| crystal | space group | theory | remark | result |
|---|---|---|---|---|
| Nb2RuPtSn2 | I-42d | r²SCAN | signs depend on the cell's orientation | piezoelectric strain coefficient (d14) 14.1 pC/N; piezoelectric strain coefficient (d36) 16.3 pC/N |
| MnO<sub>24</sub>P<sub>6</sub>Ti<sub>3</sub>V<sub>2</sub> | R3, no. 146 | r²SCAN+U and HSE06 | signs depend on the cell's orientation | piezoelectric strain coefficient (d11) 0.7 pC/N; piezoelectric strain coefficient (d14) -0.2 pC/N; piezoelectric strain coefficient (d15) -2.0 pC/N; piezoelectric strain coefficient (d22) -0.2 pC/N; piezoelectric strain coefficient (d31) 0.5 pC/N; piezoelectric strain coefficient (d33) -4.4 pC/N |
| GeSe<sub>2</sub>Zn | P3m1, no. 156 | r²SCAN+rVV10 and r²SCAN | signs depend on the cell's orientation | piezoelectric strain coefficient (d15) 16.6 pC/N; piezoelectric strain coefficient (d22) 8.9 pC/N; piezoelectric strain coefficient (d31) -2.1 pC/N; piezoelectric strain coefficient (d33) 17.4 pC/N |
| intermetallic Zr<sub>2</sub>FePdBi<sub>2</sub> | I-42d, no. 122 | r²SCAN | signs depend on the cell's orientation | piezoelectric strain coefficient (d14) 16.9 pC/N; piezoelectric strain coefficient (d36) 38.4 pC/N |
| CuZnV<sub>2</sub>O<sub>7</sub> (copper zinc vanadium oxide) | C2, no. 5 | r²SCAN and HSE06 | signs depend on the cell's orientation | piezoelectric strain coefficient (d14) -4.4 pC/N; piezoelectric strain coefficient (d16) 5.0 pC/N; piezoelectric strain coefficient (d21) -3.2 pC/N; piezoelectric strain coefficient (d22) 0.1 pC/N; piezoelectric strain coefficient (d23) -0.1 pC/N; piezoelectric strain coefficient (d25) -2.6 pC/N |
| BaPd(IO3)4 | P1 | r²SCAN | signs depend on the cell's orientation | piezoelectric strain coefficient (d11) -7.4 pC/N; piezoelectric strain coefficient (d12) -6.1 pC/N; piezoelectric strain coefficient (d13) -7.5 pC/N; piezoelectric strain coefficient (d14) 4.0 pC/N; piezoelectric strain coefficient (d15) 17.5 pC/N; piezoelectric strain coefficient (d16) -3.4 pC/N |
| La<sub>3</sub>AlSe<sub>6</sub> (lanthanum aluminum selenide) | Cmc2<sub>1</sub>, no. 36 | r²SCAN+rVV10 and r²SCAN | signs depend on the cell's orientation | piezoelectric strain coefficient (d15) 3.0 pC/N; piezoelectric strain coefficient (d24) -2.1 pC/N; piezoelectric strain coefficient (d31) 0.0 pC/N; piezoelectric strain coefficient (d32) -1.8 pC/N; piezoelectric strain coefficient (d33) 0.1 pC/N |
| BiScS<sub>3</sub> (bismuth scandium sulfide) | R3c, no. 161 | r²SCAN | signs depend on the cell's orientation | piezoelectric strain coefficient (d15) 25.4 pC/N; piezoelectric strain coefficient (d22) 15.5 pC/N; piezoelectric strain coefficient (d31) 8.1 pC/N; piezoelectric strain coefficient (d33) 7.1 pC/N |
| ZnInAlS<sub>4</sub> (zinc indium aluminum sulfide) | I-4, no. 82 | r²SCAN | signs depend on the cell's orientation | piezoelectric strain coefficient (d14) 6.5 pC/N; piezoelectric strain coefficient (d15) 1.7 pC/N; piezoelectric strain coefficient (d31) 1.5 pC/N; piezoelectric strain coefficient (d36) 5.3 pC/N |
| SrAl2SiO3N2 | P212121 | r²SCAN | signs depend on the cell's orientation | piezoelectric strain coefficient (d14) 3.5 pC/N; piezoelectric strain coefficient (d25) 4.0 pC/N; piezoelectric strain coefficient (d36) -0.3 pC/N |
| SnV<sub>3</sub>O<sub>8</sub> (tin vanadium oxide) | Cm, no. 8 | r²SCAN+U and HSE06 | signs depend on the cell's orientation | piezoelectric strain coefficient (d11) 2.5 pC/N; piezoelectric strain coefficient (d12) -0.2 pC/N; piezoelectric strain coefficient (d13) -1.1 pC/N; piezoelectric strain coefficient (d15) -3.7 pC/N; piezoelectric strain coefficient (d24) 14.0 pC/N; piezoelectric strain coefficient (d26) 35.6 pC/N |
| cadmium sulfide | R3m, no. 160 | r²SCAN+rVV10 and r²SCAN | signs depend on the cell's orientation | piezoelectric strain coefficient (d15) -13.7 pC/N; piezoelectric strain coefficient (d22) -2.8 pC/N; piezoelectric strain coefficient (d31) -4.8 pC/N; piezoelectric strain coefficient (d33) 9.5 pC/N |
| SSe<sub>2</sub> | C2, no. 5 | r²SCAN+rVV10 and r²SCAN | signs depend on the cell's orientation | piezoelectric strain coefficient (d34) -11.1 pC/N; piezoelectric strain coefficient (d36) 6.2 pC/N |
| AsGa<sub>3</sub>Se<sub>2</sub>Te | Cm, no. 8 | r²SCAN+rVV10 and r²SCAN | signs depend on the cell's orientation | piezoelectric strain coefficient (d31) -0.2 pC/N; piezoelectric strain coefficient (d32) 1.8 pC/N; piezoelectric strain coefficient (d33) 0.8 pC/N; piezoelectric strain coefficient (d35) -2.1 pC/N |
| CaMn<sub>4</sub>O<sub>6</sub> (calcium manganese oxide) | P2<sub>1</sub>, no. 4 | r²SCAN+U and HSE06 | signs depend on the cell's orientation | piezoelectric strain coefficient (d14) -1.5 pC/N; piezoelectric strain coefficient (d16) 1.3 pC/N; piezoelectric strain coefficient (d21) 0.4 pC/N; piezoelectric strain coefficient (d22) -2.2 pC/N; piezoelectric strain coefficient (d23) -0.3 pC/N; piezoelectric strain coefficient (d25) -2.9 pC/N |
| lutetium calcium oxyborate | Cm, no. 8 | r²SCAN | signs depend on the cell's orientation | piezoelectric strain coefficient (d31) 2.0 pC/N; piezoelectric strain coefficient (d32) 3.6 pC/N; piezoelectric strain coefficient (d33) -3.6 pC/N; piezoelectric strain coefficient (d35) -3.7 pC/N |
| AsIn<sub>3</sub>Te<sub>4</sub>Zn | P1, no. 1 | r²SCAN+rVV10 and r²SCAN | signs depend on the cell's orientation | piezoelectric strain coefficient (d11) -0.1 pC/N; piezoelectric strain coefficient (d12) -1.2 pC/N; piezoelectric strain coefficient (d13) 1.7 pC/N; piezoelectric strain coefficient (d14) 2.5 pC/N; piezoelectric strain coefficient (d15) 1.3 pC/N; piezoelectric strain coefficient (d16) -0.9 pC/N |
| CaHfSi2O7 | C2 | r²SCAN | signs depend on the cell's orientation | piezoelectric strain coefficient (d14) 8.1 pC/N; piezoelectric strain coefficient (d16) 4.4 pC/N; piezoelectric strain coefficient (d21) 1.1 pC/N; piezoelectric strain coefficient (d22) -0.7 pC/N; piezoelectric strain coefficient (d23) -1.4 pC/N; piezoelectric strain coefficient (d25) 1.6 pC/N |
| Al<sub>2</sub>S<sub>3</sub>SeZn | P1, no. 1 | r²SCAN | signs depend on the cell's orientation | piezoelectric strain coefficient (d31) 0.2 pC/N; piezoelectric strain coefficient (d32) -0.4 pC/N; piezoelectric strain coefficient (d33) 0.2 pC/N; piezoelectric strain coefficient (d34) 0.2 pC/N; piezoelectric strain coefficient (d35) 0.4 pC/N; piezoelectric strain coefficient (d36) -3.4 pC/N |
| AgAuBaGeS<sub>4</sub> | C2, no. 5 | r²SCAN+rVV10 and r²SCAN | signs depend on the cell's orientation | piezoelectric strain coefficient (d14) 14.2 pC/N; piezoelectric strain coefficient (d16) 15.9 pC/N; piezoelectric strain coefficient (d21) 1.1 pC/N; piezoelectric strain coefficient (d22) -3.8 pC/N; piezoelectric strain coefficient (d23) 3.1 pC/N; piezoelectric strain coefficient (d25) 6.1 pC/N |
| Sr<sub>2</sub>FeAl<sub>3</sub>O<sub>8</sub> (strontium iron aluminum oxide) | P2<sub>1</sub>, no. 4 | r²SCAN+U and HSE06 | signs depend on the cell's orientation | piezoelectric strain coefficient (d14) -1.9 pC/N; piezoelectric strain coefficient (d16) -1.7 pC/N; piezoelectric strain coefficient (d21) 4.1 pC/N; piezoelectric strain coefficient (d22) -10.4 pC/N; piezoelectric strain coefficient (d23) -0.6 pC/N; piezoelectric strain coefficient (d25) -2.6 pC/N |
| strontium hydroxychloride | P6<sub>3</sub>mc, no. 186 | r²SCAN | signs depend on the cell's orientation | piezoelectric strain coefficient (d15) -14.1 pC/N; piezoelectric strain coefficient (d31) 3.5 pC/N; piezoelectric strain coefficient (d33) -9.1 pC/N |
| Mn<sub>2</sub>O<sub>7</sub>PV | Cm, no. 8 | r²SCAN+U and HSE06 | signs depend on the cell's orientation | piezoelectric strain coefficient (d11) 58.5 pC/N; piezoelectric strain coefficient (d12) -8.5 pC/N; piezoelectric strain coefficient (d13) -24.4 pC/N; piezoelectric strain coefficient (d15) -16.5 pC/N; piezoelectric strain coefficient (d24) -1.9 pC/N; piezoelectric strain coefficient (d26) -0.5 pC/N |
| MgZn2WO6 | R3 | r²SCAN | signs depend on the cell's orientation | piezoelectric strain coefficient (d11) -2.4 pC/N; piezoelectric strain coefficient (d14) 1.4 pC/N; piezoelectric strain coefficient (d15) -9.8 pC/N; piezoelectric strain coefficient (d22) -0.7 pC/N; piezoelectric strain coefficient (d31) 3.0 pC/N; piezoelectric strain coefficient (d33) -8.9 pC/N |